First-principles data

Task: estimate the r²SCAN result for EuCuScS$_{3}$ [Cmcm].
Answer: Eu-site V$_{zz}$ 3.72 ×10²¹ V/m², asymmetry parameter of the electric field gradient at Eu 0.69, Eu quadrupolar coupling magnitude 81.2 MHz, maximum europium nuclear quadrupole resonance (NQR) frequency 22.6 MHz, Cu-site V$_{zz}$ 0.93 ×10²¹ V/m² and asymmetry parameter of the electric field gradient at Cu 0.65

Task: estimate the r²SCAN result for Zr$_{4}$Al$_{11}$Ge [Pmmm].
Answer: Ge-site V$_{zz}$ 9.48 ×10²¹ V/m², asymmetry parameter of the electric field gradient at Ge 0.02, Ge quadrupolar coupling magnitude 44.9 MHz and maximum germanium nuclear quadrupole resonance (NQR) frequency 7.49 MHz

Task: estimate the r²SCAN result for SrVSeO6 [P-31c].
Answer: Sr-site V$_{zz}$ -4.27 ×10²¹ V/m², asymmetry parameter of the electric field gradient at Sr 0.05, Sr quadrupolar coupling magnitude 31.5 MHz, maximum strontium nuclear quadrupole resonance (NQR) frequency 5.25 MHz, V-site V$_{zz}$ -8.03 ×10²¹ V/m² and asymmetry parameter of the electric field gradient at V 0.24

Task: estimate the r²SCAN result for In$_{5}$Ga$_{5}$Sn [P$\bar{6}$m2].
Answer: Sn-site V$_{zz}$ 2.18 ×10²¹ V/m² and asymmetry parameter of the electric field gradient at Sn 0.00

Q: What does r²SCAN give for NaLi$_{6}$TaO$_{6}$ [R$\bar{3}$m]?
A: The Na-site V$_{zz}$ is -0.42 ×10²¹ V/m², the asymmetry parameter of the electric field gradient at Na is 0.00, the Na quadrupolar coupling magnitude is 1.06 MHz, the maximum sodium nuclear quadrupole resonance (NQR) frequency is 0.531 MHz, the Li-site V$_{zz}$ is 0.22 ×10²¹ V/m² and the asymmetry parameter of the electric field gradient at Li is 0.27.

Q: What does r²SCAN give for Y$_{6}$SnAs$_{2}$S$_{3}$ [C2/m]?
A: The Sn-site V$_{zz}$ is 3.19 ×10²¹ V/m², the asymmetry parameter of the electric field gradient at Sn is 0.44, the As-site V$_{zz}$ is 2.08 ×10²¹ V/m², the asymmetry parameter of the electric field gradient at As is 0.18, the As quadrupolar coupling magnitude is 15.6 MHz and the maximum arsenic nuclear quadrupole resonance (NQR) frequency is 7.86 MHz.

Task: estimate the r²SCAN result for Sr6MgAg5 [Immm].
Answer: Mg-site V$_{zz}$ 0.19 ×10²¹ V/m², asymmetry parameter of the electric field gradient at Mg 0.40, Mg quadrupolar coupling magnitude 0.914 MHz and maximum magnesium nuclear quadrupole resonance (NQR) frequency 0.266 MHz

Task: estimate the r²SCAN result for CoNi$_{9}$Cu$_{2}$ [P4/mmm].
Answer: Co-site V$_{zz}$ 2.83 ×10²¹ V/m², asymmetry parameter of the electric field gradient at Co 0.00, Co quadrupolar coupling magnitude 28.7 MHz, maximum cobalt nuclear quadrupole resonance (NQR) frequency 6.16 MHz, Cu-site V$_{zz}$ 0.44 ×10²¹ V/m² and asymmetry parameter of the electric field gradient at Cu 0.00